Calculated properties

RPBE gives the bcc Mo Σ11 (113)[11̄0] symmetric tilt grain boundary containing O (A = 0.99 nm² per solute) (remark: only its sign in r2SCAN was checked against measurements) a Rice-Wang change in the work of separation per solute atom (negative if embrittling) (solute at its most stable site on either fracture surface) of -1.93 eV. RPBE predicts that interfacial Al in the Rh(111)/N-TiN(111) coincidence interface (N-terminated TiN) (Γ = 1/1.00 atoms/nm², 16:13 interface supercell, twisted by 13.9°, TiN lattice strained -0.4% and -0.4%) (remark: the same calculation in r2SCAN missed its lab check; an idealized interface, with no sites tried inside the TiN) has a Rice-Wang change in the work of separation per solute atom (negative if embrittling) (solute on the TiN fracture surface) of 0.49 eV. GGA-PBEsol predicts that Cl-doped Σ7 (213̄0)[0001] symmetric tilt grain boundary of hcp Ru (A = 0.61 nm² per solute) (remark: only its sign in r2SCAN was checked against measurements; the host has moments that may be an artifact) has a Rice-Wang change in the work of separation per solute atom (negative if embrittling) (solute left where the cleavage finds it) of -4.18 eV. rev-vdW-DF2 predicts that interstitial N at the coincidence interface of Al3Sc(111) with two sheets of graphene (solute coverage of one atom per 0.87 nm², surface unit cells matched 3:16, relative rotation 30°, 1.8% and 1.8% strain on graphene) (remark: the same calculation in r2SCAN missed its lab check; an idealized interface, with no sites tried inside the graphene) has a Rice-Wang change in the work of separation per solute atom (negative if embrittling) (solute on the graphene fracture surface) of 5.52 eV. GGA-PBEsol gives the P_Al substitutional defect at the NiAl(110)/Ru(0001) coincidence-lattice interface (one impurity atom per 0.93 nm², near-coincidence match of 8:15 surface cells, in-plane rotation 30°, misfit accommodated by straining the ruthenium -0.2% and -2.2%) (remark: the same calculation in r2SCAN missed its lab check; an idealized interface, with no sites tried inside the Ru; the conductor would break within itself first) a Rice-Wang change in the work of separation per solute atom (negative if embrittling) (solute on the NiAl fracture surface) of -0.36 eV. RPBE gives chlorine atom replacing iridium at the Σ3 [11̄0](112) symmetric tilt grain boundary in IrAl of CsCl type (A = 0.88 nm² per solute) (remark: not checked against measurements) a Rice-Wang change in the work of separation per solute atom (negative if embrittling) (solute left where the cleavage finds it) of -4.74 eV. GGA-PBEsol predicts that Cl at the Mo(110)/TaN(0001) coincidence interface with Ta-terminated WC-type TaN (Γ = 1/1.05 atoms/nm², 15:14 interface supercell, twisted by 0.4°, TaN lattice strained 1.4% and -0.7%) (remark: the same calculation in r2SCAN missed its lab check; an idealized interface, with no sites tried inside the TaN) has a Rice-Wang change in the work of separation per solute atom (negative if embrittling) (solute on the Mo fracture surface) of -5.33 eV. RPBE gives H solute at the Σ9 (111)/(1̄1̄5)[11̄0] asymmetric tilt GB in fcc Cu (A = 1.00 nm² per solute) (remark: only its sign in r2SCAN was checked against measurements) a Rice-Wang change in the work of separation per solute atom (negative if embrittling) (solute left where the cleavage finds it) of -0.55 eV. r²SCAN predicts that interstitial hydrogen at the (011) twin boundary in NiSi (MnP structure type) (A = 0.66 nm² per solute) (remark: not checked against measurements) has a Rice-Wang change in the work of separation per solute atom (negative if embrittling) (solute at its most stable site on either fracture surface) of -1.70 eV, a change in the work of separation per area (solute at its most stable site on either fracture surface) of -0.41 J/m² and a free-surface segregation energy from an interstitial site in bulk NiSi (negative if bound) (solute at its most stable site on either fracture surface) of -1.82 eV. RPBE predicts that S at the Rh(111)/TaN(0001) coincidence interface with Ta-terminated WC-type TaN (Γ = 1/1.00 atoms/nm², 16:13 interface supercell, twisted by 13.9°, TaN lattice strained 1.5% and 1.5%) (remark: the same calculation in r2SCAN missed its lab check; an idealized interface, with no sites tried inside the TaN; the conductor would break within itself first) has a Rice-Wang change in the work of separation per solute atom (negative if embrittling) (solute on the Rh fracture surface) of -2.75 eV. RPBE predicts that interstitial N at the RuAl(110)/Ti-terminated TiN(111) interface (Γ = 1/1.64 atoms/nm², 13:21 interface supercell, twisted by 11.3°, TiN lattice strained 1.7% and -1.2%) (remark: the same calculation in r2SCAN missed its lab check; an idealized interface, with no sites tried inside the TiN; the conductor would break within itself first) has a Rice-Wang change in the work of separation per solute atom (negative if embrittling) (solute on the RuAl fracture surface) of 0.60 eV. GGA-PBEsol gives substitutional B on Si sites at the Σ11 (113)[11̄0] symmetric tilt grain boundary of fluorite-type NiSi₂ (A = 0.72 nm² per solute) (remark: not checked against measurements) a Rice-Wang change in the work of separation per solute atom (negative if embrittling) (solute at its most stable site on either fracture surface) of 0.59 eV. r²SCAN gives fluorine interstitial at the coincident-site interface joining the tetragonal polymorph of MoSi₂(110) to the N-terminated TiN(111) face (Γ = 1/0.71 atoms/nm², 4:9 interface supercell, twisted by 0.1°, TiN lattice strained 0.9% and 0.6%) (remark: this method missed its lab check; an idealized interface, with no sites tried inside the TiN; the fracture surfaces are metastable) a Rice-Wang change in the work of separation per solute atom (negative if embrittling) (solute on the MoSi2 fracture surface) of -1.53 eV and a change in the work of separation per area (solute on the MoSi2 fracture surface) of -0.35 J/m². r²SCAN predicts that Ag at the Cu(111)‖3C-SiC(111) coincidence interface, SiC being Si-terminated (Γ = 1/0.72 atoms/nm², 13:9 interface supercell, twisted by 13.9°, SiC lattice strained -1.4% and -1.4%) (remark: this method missed its lab check; an idealized interface, with no sites tried inside the SiC; the conductor would break within itself first; includes a transfer of charge that parted faces wouldn't have) has a Rice-Wang change in the work of separation per solute atom (negative if embrittling) (solute on the SiC fracture surface) of -0.37 eV and a change in the work of separation per area (solute on the SiC fracture surface) of -0.08 J/m². r²SCAN gives Co at the coincidence interface of Cu(111) with N-terminated WC-type TaN(0001) (one solute atom per 0.66 nm², matched at 4:3 surface cells, rotated by 30°, TaN strained by -0.6% and -0.6%) (remark: this method missed its lab check; an idealized interface, with no sites tried inside the TaN; the fracture surfaces are metastable) a Rice-Wang change in the work of separation per solute atom (negative if embrittling) (solute on the TaN fracture surface) of -0.32 eV and a change in the work of separation per area (solute on the TaN fracture surface) of -0.08 J/m². RPBE predicts that Cl_Co substitutional defect at the coincidence-site interface of B20-type CoSi(001) and Ti-terminated TiN(111) (Γ = 1/1.15 atoms/nm², 6:15 interface supercell, twisted by 0°, TiN lattice strained 1.5% and -2.4%) (remark: the same calculation in r2SCAN missed its lab check; an idealized interface, with no sites tried inside the TiN; the interface was relaxed in a higher electronic state; the conductor would break within itself first) has a Rice-Wang change in the work of separation per solute atom (negative if embrittling) (solute on the TiN fracture surface) of -5.30 eV.